Computed values

Calculations on the reaction H* + H* → H2(g) (recombinative desorption) at the two atoms of one dimer (Ge-H and Ge-H) on otherwise clean Si(001)-2×1, with its top three layers of Ge (2.36 nm² cell) with rev-vdW-DF2//r2SCAN+rVV10 (remark: r2SCAN+rVV10 missed its lab check on barriers; a higher saddle may lie on the way; other bonds change too; the surface rearranged as it relaxed) yield an Ea of 1.70 eV and a backward barrier from the adsorbed products of 0.98 eV.
With LC-ωPBE-D3(BJ)/SMD//B3LYP-D4, we obtain for the aqueous cleavage of the Si-O bond of Si(CH=CH2)(OH)2-OSiH3 (a cluster model of a low-k film or a silane's monolayer) by OH⁻ (3 extra explicit H2O, [etchant] = 1 M, associative pathway) (remark: this method missed its lab check) a ΔG‡(25 °C, largest rise from reactants or any earlier minimum) of 56.7 kJ/mol and a log10 of the pseudo-first-order Eyring rate constant per bond in s⁻¹ at 25 °C and 1 mol/L etchant of 2.9.
Calculations on an O atom (of a hydroxyl; neighbours Ga at 1.88 Å (which has 5 O), Zn at 2.20 Å (5 O); H at 0.964 Å; 0.96 Å from the defect) at interstitial H (charge -1; as a hydroxyl; nearest metals Ga at 2.6 Å, Zn at 2.7 Å, Ga at 3.1 Å, Ga at 3.2 Å and Ga at 3.3 Å) in a-Ga-Zn-O (cation ratio Ga:Zn = 5:1) with LAK ΔSCF on r2SCAN geometries (remark: a learned potential made the glass; metals trap two of the electrons, and in HSE06 such forms are almost never as stable as charge +1; includes a lasting rearrangement of the glass; without the cell's charged background, about 0.2 eV higher per unit of positive charge) yield an O 1s binding energy relative to the average for oxygen in the defect-free film of -0.06 eV.
With LAK on r2SCAN geometries, we obtain for Si:N (Fd-3m, [N] = 9.2×10²⁰ cm⁻³, 1.85% of Si sites) (neutral dopant in a 3m configuration, repeated periodically, cell clamped at the dopant-free r2SCAN lattice, SO coupling ignored) (remark: not checked against measurements; another form is close in energy, and other methods may prefer it) a magnetic moment per dopant atom of 1 μB, a local magnetization on N of 0.07 μB and a local magnetic moment on the neighbors of N of 0.26 μB.
With harmonic transition-state theory on RPBE//rev-vdW-DF2, we obtain for the reaction Ni(CH2CHCH2)(Cp)* → Ni(CH2CHCH)(Cp)* + H* on Al/Ni-terminated NiAl(110) precovered with 2.1 CH2CHCH2 per nm² (A = 0.94 nm²) (remark: may be too fast, as any rise to the separated fragments isn't counted; the reactant is unbound in this method, so this means little) a log10(kf/s⁻¹) at 200 °C of -2.2, a log10(kf/s⁻¹) at 300 °C of 0.4 and a log10(kf/s⁻¹) at 400 °C of 2.2.
With r2SCAN+rVV10, we obtain for monoclinic (P21/c) Hf0.5Zr0.5O2 with Ce on 12.5% of the cation sites (clamped to the polar phase's (001) plane at +2% biaxial strain, in its own lowest orientation, one quasi-random Hf14Zr14Ce4O64 cell) an effective number of nearest neighbors of Ce of 6.6, a mean interatomic distance from Ce to its bonded neighbors of 2.255 Å, an effective number of nearest neighbors of Hf of 6.6, a mean interatomic distance from Hf to its bonded neighbors of 2.131 Å, an effective number of nearest neighbors of Zr of 6.7 and a mean interatomic distance from Zr to its bonded neighbors of 2.144 Å.
Calculations on P on O's site in monoclinic HfO2 [P21/c] (charge -1, on the O site with 3 Hf at 2.04 to 2.14 Å, atom: P with 5 Hf at 2.38 to 3.06 Å and 8 O at 2.72 to 3.07 Å, part of the defect) with HSE06 ΔSCF on r2SCAN geometries (remark: such values missed their lab check, which had only other elements) yield a P 2p XPS chemical shift vs. P on the Hf site (q = +1) of -8.60 eV.
Calculations on a free-standing 0.38 nm thick (100) film of Rh [Fm-3m] (2 atomic layers) with r²SCAN (remark: not checked against measurements; magnetic here, unlike the bulk, perhaps spuriously) yield a per-atom excess energy E_exc vs. bulk (0 K) of 1.166 eV per atom and an effective surface energy γ_eff at 0 K (excess energy per nominal area) of 2.58 J/m².
Calculations on a Zn atom (with a share of the trapped electrons; neighbours O at 1.98, 1.98 and 1.99 Å; nearest metal In at 2.61 Å; 4.49 Å from the defect) at an O vacancy holding one H (charge -1; as H on metal; the missing O was bonded to 1 In, 1 Ga and 1 Zn; nearest metals Ga at 1.6 Å, In at 2.2 Å, Zn at 2.9 Å, In at 3.3 Å and In at 3.5 Å) in amorphous In-Ga-Zn oxide (In:Ga:Zn = 5:1:6) with r²SCAN (remark: such values missed their lab check; a learned potential made the glass; it may ionize in a larger cell; metals trap two of the electrons, and in HSE06 such forms are almost never as stable as charge +1; the sign means little, as η is near 1) yield an electric quadrupole interaction constant C_Q(⁶⁷Zn) of -7.9 MHz and an electric-field-gradient (EFG) asymmetry η of 0.67.
Calculations on the reaction CH3CH2C(O)CHCHCHCH* → CH3CH2C(O)CHCHCHC* + H* on Ru(0001) with RPBE//rev-vdW-DF2 (remark: not checked against measurements) yield a ΔE_rxn (species adsorbed separately) of -0.32 eV.
Calculations on a silicon dangling bond (three carbon neighbors) with added fluorine near the interface between SiO2 and the polar faces of 4H-SiC (model 2) (0.8 Å into the 4H-SiC from its (0001) silicon-face interface with SiO2 (interface 1)) with r²SCAN (remark: one site in one model; the site was built around H, so may be tight; a lower structure may be missing; not checked against measurements) yield a binding energy of F relative to a free F atom (positive if bound), charge state 0 before and after binding of 6.22 eV, a BE vs. free F atom (EF at 4H-SiC VB edge, positive = bound) of 4.95 eV, an energy cost of removing the bound F as a free atom with EF at mid-gap of 4H-SiC of 6.22 eV and an E_bind(F) (isolated-atom reference, exothermic positive, EF = E_CBM of 4H-SiC) of 6.14 eV.
Calculations on the reaction Si-N + NH3 → Si-NH2 + H-N of one molecule with one Si-N bond in hydrogenated amorphous SiCN with 39 atomic percent hydrogen (simulated as Si36N22C28H54) (at one 1.77 Å bond picked for a low transition state, with the attacked Si bonded to 2 N and 2 C, and the leaving N to 1 H and 2 Si at angles of 116° and 118° to the bond, at the transition state) with r2SCAN+rVV10 (remark: the glass is a bond-switching model) yield an imaginary frequency ν‡ with the rest of the glass network frozen of 1265 cm^-1, an interatomic distance from the attacked Si center to the leaving-group N of 2.01 Å, a separation between the Si under attack and the incoming molecule's N of 1.93 Å, a distance d(N–H) between the molecule's N and the H being transferred of 1.30 Å and a distance between the leaving-group nitrogen and the transferring hydrogen of 1.28 Å.
Calculations on lone Ru atom on a free-standing 1H-MoS2 sheet, one layer thick, with Nb substituting for one Mo (adsorption configuration, supercell of 81 atoms excluding the adatom) with HSE06+rVV10 on r2SCAN+rVV10 geometries yield an absolute HOMO level on the vacuum scale, atom side of -5.97 eV and an E_LUMO vs. vacuum level on the side with the atom of -4.16 eV.
Calculations on wurtzite GaN co-doped with Zn (8.33% of cation sites) and Nb (4.17% of cation sites) (fully relaxed, single Ga42Zn4Nb2N48 SQS) with r2SCAN+rVV10 yield an effective number of nearest neighbors of N of 4.0 and a mean interatomic distance from N to its bonded neighbors of 1.951 Å.
With LAK on r2SCAN geometries, we obtain for a Zn atom (bonded to 4 O at 1.90 to 2.06 Å) (the lower in coupling of 2 such) in a-Ga-Zn-O (cation ratio Ga:Zn = 1:5) (quenched structure 1, no defects) (remark: such values missed their lab check; a learned potential made the glass) an electric quadrupole interaction constant C_Q(⁶⁷Zn) of -24.7 MHz.
With rev-vdW-DF2 on r2SCAN+rVV10 geometries, we obtain for one Cu atom on free-standing monolayer InSe with one Se vacancy in the upper face (remark: not checked against measurements; leaving the opening costs more) a cross-layer diffusion barrier from the global-minimum site of 0.98 eV.
Calculations on the removal of one surface atom as ZrF4(g) on rearranged form of fluorinated monoclinic ZrO2(-111), with F, after adsorbing 0.8 HF per nm² (1.33 nm² cell) with rev-vdW-DF2//r2SCAN+rVV10 (remark: not checked against measurements; a rebuilt layer, which a real surface needn't reach; an upper bound) yield a ΔE_removal at the most favorable site found, with any ligands drawn from the surface of 1.94 eV.
With BEEF-vdW on rescaled rev-vdW-DF2 geometries, we obtain for one germanium atom incorporated at the ruthenium lattice site 0.2 Å below the ruthenium/silicon-terminated (110) surface of RuSi with the CsCl-type structure (remark: the same calculation in rev-vdW-DF2 missed its lab check on pure metals) a ΔE_sub (Ge from Ge(s), Ru to Ru(s)) of 1.72 eV and an energy change on moving the impurity to this site from an equivalent site 4.2 Å below the surface of -2.43 eV.
Calculations on interstitial tungsten diffusion in titanium disilicide [Fddd, No. 70] (cell setting with a < b < c) with PBEsol on r2SCAN geometries (remark: not checked against measurements) yield a migration barrier in all three dimensions of 1.32 eV, a solution energy at the highest saddle point, relative to bulk W of 4.67 eV, a relative energy of the true interstitial configuration, referenced to the most stable configuration with the atom on a host site of 0.34 eV and a migration barrier for purely interstitial diffusion, without occupying a host lattice site of 0.98 eV.
Calculations on nitrogen replacing a dangling-bond germanium atom back-bonded to three germanium atoms close to the Ge(001)–Al2O3 interface (interface 2 (lower Ge(001) face in contact with Al2O3), 0.5 Å into the Ge) with HSE06 (remark: one site in one model) yield a spin-only total magnetic moment of the supercell, charge state 0 of 0.00 μB, a closest-neighbor bond length of the N atom, to Ge, charge state 0 of 1.917 Å and an IAO charge of the N atom, charge state 0 of -0.83 e.
With r2SCAN + transition-state theory with a kT/h prefactor, we obtain for a regular O atom near the interface of amorphous HfO2 on amorphous InGa3Zn2O8 (3.4 Å into the amorphous HfO2 from interface 1, total charge +1, reaction: O-H → H on another O, sought towards the channel's middle) (remark: one path at one site in one model; an end point may not be fully relaxed; may include a change elsewhere in the stack; not checked against measurements) a log10 of the zero-point-energy-corrected forward reaction frequency in Hz (s⁻¹) at 125 °C of 5.6 and a log10 of the zero-point-energy-corrected forward reaction frequency in Hz (s⁻¹) at 400 °C of 8.8.
With rev-vdW-DF2//r2SCAN+rVV10, we obtain for C2H2 on an unpassivated Ge(100) wafer surface, p(2×2) with buckled dimers (0.78 intact molecules per nm²) (remark: the same calculation in r2SCAN+rVV10 missed its lab check) an E_slab+ads − E_slab − E_ads,free of -1.67 eV.
With transition-state theory on r2SCAN+rVV10, we obtain for the reaction PhNMe2 → C8H10N* + H* (by C-H scission, with the H going to the surface's N; PhNMe2 = N,N-dimethylaniline) on bare TiN(100) (1.16 nm² cell, gas at 10 Pa) (remark: this method missed its lab check on sticking probabilities; the product can fall back, so it assumes a further step that takes 1 s; with estimated vibrations) a log10 of the net rate per site in s⁻¹ at 150 °C, ignoring competing reactions of -13.4, a log10 of the net rate per site in s⁻¹ at 250 °C, ignoring competing reactions of -12.3, a log10 of the net rate per site in s⁻¹ at 350 °C, ignoring competing reactions of -12.7 and a log10 of the net rate per site in s⁻¹ at 450 °C, ignoring competing reactions of -13.0.
Calculations on an O atom (of a hydroxyl; neighbours Zn at 2.02 Å (which has 5 O), Zn at 2.03 Å (4 O), In at 2.45 Å (6 O); H at 0.973 Å; 0.97 Å from the defect) at interstitial H (charge +1; as a hydroxyl; nearest metals Zn at 2.4 Å, In at 2.5 Å, Zn at 2.5 Å, In at 2.6 Å and In at 2.6 Å) in a-In–Ga–Zn–O with cation ratio In:Ga:Zn = 4:2:3 with r2SCAN with half a core hole (remark: such values missed their lab check; a learned potential made the glass) yield a chemical shift of the O K absorption edge onset vs. the same atom with the defect absent of 2.49 eV and an O K-edge absorption centroid shift relative to the same atom without the defect of 1.68 eV.